{"compound": "polar orthorhombic (Pca21) HfO2", "system": "clamped to the polar phase's (111) plane at -3% biaxial strain, in its own lowest orientation", "method": "r2SCAN+rVV10", "remark": "not checked against measurements", "minimum pseudocubic lattice parameter [Å]": 4.973, "bpc (apc ≤ bpc ≤ cpc) [Å]": 4.990, "maximum pseudocubic lattice parameter [Å]": 5.161}
{"compound": "O-deficient, In-doped monoclinic HfO2 (P21/c), 6.25% of cation sites holding In and 1.56% of O sites empty for charge neutrality", "system": "epitaxial constraint: polar phase (111), biaxial strain -2%, orientation of lowest energy for this phase, 1 SQS, Hf30In2O63", "method": "DFT-PBEsol", "remark": "not checked against measurements; the monoclinic phase is strongly distorted", "minimum pseudocubic lattice parameter [Å]": 5.029, "bpc (apc ≤ bpc ≤ cpc) [Å]": 5.144, "maximum pseudocubic lattice parameter [Å]": 5.340}
{"compound": "polar orthorhombic (Pca21) HfO2 with Ce on 6.25% of the cation sites", "system": "epitaxial constraint: polar phase (001), biaxial strain -3%, orientation of lowest energy for this phase, 1 SQS, Hf30Ce2O64", "method": "DFT (r2SCAN)", "remark": "not checked against measurements", "minimum pseudocubic lattice parameter [Å]": 4.906, "bpc (apc ≤ bpc ≤ cpc) [Å]": 5.110, "maximum pseudocubic lattice parameter [Å]": 5.326}
{"compound": "Ge-doped m-Hf0.5Zr0.5O2 (P21/c), 6.25 cat% Ge", "system": "epitaxial constraint: polar phase (001), biaxial strain +2%, orientation of lowest energy for this phase, 1 SQS, Hf15Zr15Ge2O64", "method": "DFT (LDA)", "remark": "not checked against measurements", "minimum pseudocubic lattice parameter [Å]": 5.057, "bpc (apc ≤ bpc ≤ cpc) [Å]": 5.076, "maximum pseudocubic lattice parameter [Å]": 5.318}